DFT results

Calculations on a (10-10) slab of Ga2Rh4ScLi (R-3m, No. 166) with r2SCAN meta-GGA yield an E_vac − E_F of 4.0 eV.
Calculations on V2Sc2O7 (Fd-3m, No. 227) with r2SCAN+U yield a net spin moment of 0.2 μ_B/atom.
With r2SCAN+rVV10, we obtain for Ca3Rb2Si4Te4O24 (R-3, No. 148) a degree of elongation of the equilibrium particle shape of 1, a Wulff shape flatness of 3.19, a Wulff area ratio A_{hkl}/A_total for the dominant form of 60 %, a weighted surface energy of the Wulff shape of 0.40 J/m^2, a formation energy E_f of 5 nm NPs of -2.077 eV/atom and a Wulff crystal sphericity of 0.73.
With r2SCAN meta-GGA, we obtain for PtCo3CsO8 (P6_3/mmc, No. 194) a V/N of 16 Å3/atom.
With r2SCAN meta-GGA, we obtain for Ru2WTa4Mg4Na (P4/mmm, No. 123) a V/N of 19 Å3/atom.
Calculations on Ti24Li11N36 (Pmmm, No. 47) with r2SCAN meta-GGA yield a net spin moment of 0.0 μ_B/atom.
With the study of a defect (r2SCAN, against HSE06's band edges, with one trapped carrier's self-interaction removed), we obtain for substitutional P on the Se site in BeCdSe2 (I-42d, No. 122) an energy of formation of the defect with the Fermi energy at the gap centre, in the growth limit that favours it of 0.58 eV.
With r2SCAN meta-GGA, we obtain for Ti6ZrScN8 (Fm-3m, No. 225) a calculated density of 5.52 g/cm^3, an energy relative to the most stable decomposition products of 64 meV/atom, a cohesive energy per atom of 6.68 eV/atom and a N(E_F) of 0.42 per eV per atom.
With r2SCAN+rVV10, we obtain for PdCs2O2 (I4/mmm, No. 139) a bulk modulus B_0 of 28 GPa.
With the study of a defect (r2SCAN+rVV10, against HSE06's band edges), we obtain for P on S's site in Zn2Ga2S5 (C2) an energy of formation of the defect with the Fermi energy at the gap centre, in the growth limit that favours it of 1.09 eV.
Calculations on a (0 1 1) slab of NiGe2 (Pnnm, No. 58) (nonmagnetic calculation) with r2SCAN meta-GGA yield an E_vac − E_F of 4.5 eV.
With r2SCAN meta-GGA, we obtain for ZnGeTeO6 (P312, No. 149) a formation energy per atom of -1.4 eV/atom.